tetragonal Mo5TiV2 in No. 139 by r2SCAN → 400–700 nm absorption cross section per volume of a sphere in water in the small-particle limit 10 μm²/μm³, 700–1350 nm absorption cross section per volume of a sphere in water in the small-particle limit 3.8 μm²/μm³
orthorhombic MgPrRh in No. 62 by r2SCAN → 400–700 nm absorption cross section per volume of a sphere in water in the small-particle limit 13 μm²/μm³, 700–1350 nm absorption cross section per volume of a sphere in water in the small-particle limit 5.8 μm²/μm³
orthorhombic InRh2 in No. 62 by r2SCAN → 400–700 nm absorption cross section per volume of a sphere in water in the small-particle limit 16 μm²/μm³, 700–1350 nm absorption cross section per volume of a sphere in water in the small-particle limit 3.2 μm²/μm³
orthorhombic HfPd6Pt5 in No. 71 by r2SCAN → 400–700 nm absorption cross section per volume of a sphere in water in the small-particle limit 14 μm²/μm³, 700–1350 nm absorption cross section per volume of a sphere in water in the small-particle limit 3.1 μm²/μm³
YPt6Cu6 in Immm by r2SCAN → 400–700 nm absorption cross section per volume of a sphere in water in the small-particle limit 15 μm²/μm³, 700–1350 nm absorption cross section per volume of a sphere in water in the small-particle limit 4.3 μm²/μm³
monoclinic GaMgZn in No. 12 by r2SCAN → 400–700 nm absorption cross section per volume of a sphere in water in the small-particle limit 7.1 μm²/μm³, 700–1350 nm absorption cross section per volume of a sphere in water in the small-particle limit 3.4 μm²/μm³
cubic CuS8Ti4 in No. 216 by r2SCAN → 400–700 nm absorption cross section per volume of a sphere in water in the small-particle limit 16 μm²/μm³, 700–1350 nm absorption cross section per volume of a sphere in water in the small-particle limit 5.2 μm²/μm³
cubic CoNi7 in No. 225 by r2SCAN → 400–700 nm absorption cross section per volume of a sphere in water in the small-particle limit 12 μm²/μm³, 700–1350 nm absorption cross section per volume of a sphere in water in the small-particle limit 3.8 μm²/μm³
monoclinic CuHfZn11 in No. 12 by r2SCAN → 400–700 nm absorption cross section per volume of a sphere in water in the small-particle limit 10 μm²/μm³, 700–1350 nm absorption cross section per volume of a sphere in water in the small-particle limit 4.6 μm²/μm³
trigonal La2Se3Y in No. 164 by r²SCAN+rVV10 → 400–700 nm absorption cross section per volume of a sphere in water in the small-particle limit 42 μm²/μm³, 700–1350 nm absorption cross section per volume of a sphere in water in the small-particle limit 13 μm²/μm³
tetragonal Cu2Ni5Ta in No. 139 by r2SCAN → 400–700 nm absorption cross section per volume of a sphere in water in the small-particle limit 12 μm²/μm³, 700–1350 nm absorption cross section per volume of a sphere in water in the small-particle limit 3.2 μm²/μm³
C15 Ir2Nd by r2SCAN → 400–700 nm absorption cross section per volume of a sphere in water in the small-particle limit 11 μm²/μm³, 700–1350 nm absorption cross section per volume of a sphere in water in the small-particle limit 2.7 μm²/μm³